DFT results

formula	system	functional	remark	result
fcc Cu(111) / 1 atomic plane of bcc W(110) / fcc Cu(111) junction	bottom/middle/top, surface cell ratio 9:7:9, ε$_{max}$ = 1.7%, in-plane rotation of close-packed rows between adjacent crystals 7° (lower interface), 7° (upper interface), leads co-oriented	LAK + Landauer transport	the same calculation in r2SCAN missed its lab check on sharp joins of pure metals; an idealized interface	specific resistance 0.842 fΩ m²; mean electron reflection probability 48.4 %; Landauer conductance per area 0.5748 ×10¹⁵ S/m²
asymmetric 52.2° grain boundary (5 -11 3)/(-5 -9 7) (Σ31) in fluorite CoSi2	-	PBEsol + Landauer transport	the same calculation in r2SCAN missed its lab check on pure metals' clean boundaries; may depend on the cell's size; may not be converged	specific resistance 2.11 fΩ m²; mean electron reflection probability (incident from the (5 -11 3) grain) 63.1 %; mean electron reflection probability (incident from the (-5 -9 7) grain) 63.7 %; Landauer conductance per area 0.3002 ×10¹⁵ S/m²
the C11b MoSi2(110) / one sheet of graphene / C11b MoSi2(110) junction	listed from the bottom up, matched at 4:13:4 surface cells, strained by up to 1.1%, each crystal's close-packed rows turned from the last one's by 16° then 16°, taking the sheet's zigzag rows	PBEsol + Landauer transport	the same calculation in r2SCAN missed its lab check on sharp joins of pure metals; an idealized interface; sensitive to the cell, as the crystal has few channels	specific resistance 11.8 fΩ m²; mean electron reflection probability 59.3 %; Landauer conductance per area 0.05007 ×10¹⁵ S/m²
7 H atoms per nm² between two MnP-type NiSi(010) crystals	lower layer first, close-packed rows parallel	PBEsol + Landauer transport	the same calculation in r2SCAN missed its lab check on sharp joins of pure metals; an idealized interface; a lower structure may exist	specific resistance 0.383 fΩ m²; mean electron reflection probability 18.0 %; Landauer conductance per area 0.4701 ×10¹⁵ S/m²
fcc Ir(111)/C (3.5 atoms/nm²)/fcc Ir(111) interface	stack given from the bottom upwards, close-packed rows parallel, two leads in alignment	PBEsol+SOC + Landauer transport	the same calculation in r2SCAN missed its lab check on sharp joins of pure metals; an idealized interface	specific resistance 0.178 fΩ m²; mean electron reflection probability 24.3 %; Landauer conductance per area 1.370 ×10¹⁵ S/m²
W/TaN/W trilayer of bcc W(110) and N-terminated rock-salt TaN(111), 7 atomic planes thick	written from the bottom layer up, lattice-matched with 6:5:6 surface cells, strains up to 1.3%, close-packed rows misoriented by 19° at the lower interface and 19° at the upper	PBEsol+SOC + Landauer transport	the same calculation in r2SCAN missed its lab check on sharp joins of pure metals; an idealized interface; a lower structure may exist	specific resistance 3.77 fΩ m²; mean electron reflection probability 73.8 %; Landauer conductance per area 0.1958 ×10¹⁵ S/m²
the bcc W(110) / C40 NbSi2(0001) junction	listed from the bottom up, matched at 11:4 surface cells, strained by up to 2.1%, each crystal's close-packed rows turned from the last one's by 11°	r²SCAN + Landauer transport	this method missed its lab check on sharp joins of pure metals; an idealized interface	specific resistance 2.84 fΩ m²; mean electron reflection probability (incident from the lower W) 74.3 %; mean electron reflection probability (incident from the upper NbSi2) 41.8 %; Landauer conductance per area 0.2042 ×10¹⁵ S/m²
hcp Ru(0001) / Ti-terminated Mn5Si3-type Ti5Si3(10-10) junction	stacking from bottom to top, 17:3 coincidence cell, strain ≤ 2.5%, close-packed rows rotated by 13° from one crystal to the next	r²SCAN + Landauer transport	this method missed its lab check on sharp joins of pure metals; an idealized interface	specific resistance 2.71 fΩ m²; mean electron reflection probability (incident from the lower Ru) 87.3 %; mean electron reflection probability (incident from the upper Ti5Si3) 27.9 %; Landauer conductance per area 0.2124 ×10¹⁵ S/m²
asymmetric 43.1° grain boundary (3 -15 5)/(13 -9 3) (Σ37) in fcc Rh	-	r²SCAN + Landauer transport	this method missed its lab check	specific resistance 0.416 fΩ m²; mean electron reflection probability (incident from the (3 -15 5) grain) 49.8 %; mean electron reflection probability (incident from the (13 -9 3) grain) 48.9 %; Landauer conductance per area 1.188 ×10¹⁵ S/m²
fcc Cu(111) / AlNi-terminated Cmmm Ni5Al3(001) junction	listed bottom to top, 14:3 surface-cell match, strain ≤ 2.5%, close-packed rows parallel	PBEsol + Landauer transport	the same calculation in r2SCAN missed its lab check on sharp joins of pure metals; an idealized interface	specific resistance 1.47 fΩ m²; mean electron reflection probability (incident from the lower Cu) 67.1 %; mean electron reflection probability (incident from the upper Ni5Al3) 41.0 %; Landauer conductance per area 0.3686 ×10¹⁵ S/m²
θ-CuAl$_2$ (-7 -1 -4)/(-1 -2 3) 69° asymmetric GB	-	r²SCAN + Landauer transport	this method missed its lab check on pure metals' clean boundaries; a lower structure may exist	specific resistance 0.847 fΩ m²; mean electron reflection probability (incident from the (-7 -1 -4) grain) 43.7 %; mean electron reflection probability (incident from the (-1 -2 3) grain) 46.4 %; Landauer conductance per area 0.5323 ×10¹⁵ S/m²
D022 Al3Nb(112) / 4 atomic planes of hcp Ru(0001) / D022 Al3Nb(112) junction	bottom/middle/top, surface cell ratio 3:13:3, ε$_{max}$ = 2.7%, in-plane rotation of close-packed rows between adjacent crystals 19° (lower interface), 19° (upper interface), leads co-oriented	PBEsol + Landauer transport	the same calculation in r2SCAN missed its lab check on sharp joins of pure metals; an idealized interface; sensitive to the cell, as the crystal has few channels	specific resistance 9.50 fΩ m²; mean electron reflection probability 49.8 %; Landauer conductance per area 0.05246 ×10¹⁵ S/m²
Σ3 asymmetric tilt grain boundary in face-centred cubic gold that joins an (77-5) plane to an (-1 -1 11) plane about the [1-10] tilt axis	-	LAK + Landauer transport	the same calculation in r2SCAN missed its lab check	specific resistance 0.199 fΩ m²; mean electron reflection probability (incident from the (77-5) grain) 13.8 %; mean electron reflection probability (incident from the (-1 -1 11) grain) 15.6 %; Landauer conductance per area 0.7382 ×10¹⁵ S/m²
Σ29 (520)[001] symmetric tilt grain boundary in rock-salt TiN	-	r²SCAN + Landauer transport	this method missed its lab check on pure metals' clean boundaries; may not be converged	specific resistance 1.53 fΩ m²; mean electron reflection probability 64.9 %; Landauer conductance per area 0.4228 ×10¹⁵ S/m²
(115)/[1-10] STGB in C11b WSi$_2$	-	PBEsol + Landauer transport	the same calculation in r2SCAN missed its lab check on pure metals' clean boundaries; sensitive to the cell, as the crystal has few channels	specific resistance 7.15 fΩ m²; mean electron reflection probability 54.5 %; Landauer conductance per area 0.07619 ×10¹⁵ S/m²
fcc Cu(111) capped by fcc Ir(111)	layer sequence from the bottom, lattice-matched with 13:12 surface cells, maximum strain of 1.7%, close-packed rows rotated 16° from the crystal below, about 50% of atoms randomly exchanged between the two boundary planes, most stable of 3 small samples	PBEsol + Landauer transport	the same calculation in r2SCAN missed its lab check on sharp joins of pure metals; the mixing is imposed, and needn't be stable	specific resistance 0.786 fΩ m²; mean electron reflection probability (incident from the lower Cu) 39.4 %; mean electron reflection probability (incident from the upper Ir) 66.2 %; Landauer conductance per area 0.6717 ×10¹⁵ S/m²